DFT results

We ran r2SCAN on Sc on Hf's site next to interstitial H in HfZrO4 (space group Pc) (polar orthorhombic phase, Hf and Zr in alternate (001) planes, charge 0) (remark: such values missed their lab check) and found that its initial-state O 1s core-level binding energy shift relative to the pristine crystal for an atom 1.2 Å from the defect center is 1.40 eV, its initial-state O 1s core-level binding energy shift relative to the pristine crystal for an atom 1.8 Å from the defect center is -0.14 eV, its initial-state O 1s core-level binding energy shift relative to the pristine crystal for an atom 2.0 Å from the defect center is -0.17 eV, its mean initial-state O 1s binding energy shift of 2 atoms at 2.8 Å from the defect centre, relative to the pristine crystal is -0.14 eV, its initial-state O 1s core-level binding energy shift relative to the pristine crystal for an atom 2.9 Å from the defect center is -0.19 eV and its initial-state O 1s core-level binding energy shift relative to the pristine crystal for an atom 3.0 Å from the defect center is 0.11 eV. We ran r2SCAN on a defect pair of Hf-site Mg and Hf-site Sn in monoclinic hafnia (defect charge of -2) (remark: such values missed their lab check) and found that its initial-state O 1s ΔBE referenced to the defect-free host (1 atom, distance to defect center 3.1 Å, algebraic minimum over 2 nonequivalent sites at that distance) is -0.89 eV, its initial-state O 1s core-level binding energy shift relative to the pristine crystal for an atom 3.1 Å from the defect center (higher value of 2 inequivalent site types at that distance) is -0.62 eV, its initial-state O 1s ΔBE referenced to the defect-free host (1 atom, distance to defect center 3.3 Å, algebraic minimum over 2 nonequivalent sites at that distance) is -0.94 eV, its initial-state O 1s core-level binding energy shift relative to the pristine crystal for an atom 3.3 Å from the defect center (higher value of 2 inequivalent site types at that distance) is -0.23 eV, its initial-state O 1s ΔBE referenced to the defect-free host (1 atom, distance to defect center 3.5 Å, algebraic minimum over 2 nonequivalent sites at that distance) is -0.98 eV and its initial-state O 1s core-level binding energy shift relative to the pristine crystal for an atom 3.5 Å from the defect center (higher value of 2 inequivalent site types at that distance) is -0.22 eV. When a defect pair of O-site F and Zr-site Ga in baddeleyite (zirconium dioxide) (q = -2, 3-fold coordinated O site, host O–Zr bond lengths 2.05–2.16 Å) is calculated with r2SCAN (remark: such values missed their lab check), the initial-state O 1s core-level binding energy shift relative to the pristine crystal for an atom 2.3 Å from the defect center is -0.51 eV, the initial-state O 1s core-level binding energy shift relative to the pristine crystal for an atom 2.4 Å from the defect center is -0.61 eV, the initial-state O 1s core-level binding energy shift relative to the pristine crystal for an atom 2.5 Å from the defect center is -0.76 eV, the initial-state O 1s core-level binding energy shift relative to the pristine crystal for an atom 2.9 Å from the defect center is -0.88 eV, the initial-state O 1s core-level binding energy shift relative to the pristine crystal for an atom 3.0 Å from the defect center is -0.65 eV and the mean initial-state O 1s binding energy shift of 2 atoms at 3.2 Å from the defect centre, relative to the pristine crystal is -0.23 eV. We ran r2SCAN on Ca on La's site next to interstitial H in rhombohedral LaAlO3 (space group R-3c) (charge 0) (remark: such values missed their lab check) and found that its initial-state O 1s ΔBE referenced to the defect-free host (1 atom, distance to defect center 1.9 Å, algebraic minimum over 2 nonequivalent sites at that distance) is 0.15 eV, its initial-state O 1s core-level binding energy shift relative to the pristine crystal for an atom 1.9 Å from the defect center (higher value of 2 inequivalent site types at that distance) is 1.69 eV, its initial-state O 1s core-level binding energy shift relative to the pristine crystal for an atom 2.3 Å from the defect center is -0.11 eV, its initial-state O 1s core-level binding energy shift relative to the pristine crystal for an atom 2.6 Å from the defect center is -0.06 eV, its initial-state O 1s core-level binding energy shift relative to the pristine crystal for an atom 2.7 Å from the defect center is -0.14 eV and its initial-state O 1s core-level binding energy shift relative to the pristine crystal for an atom 2.8 Å from the defect center is -0.16 eV.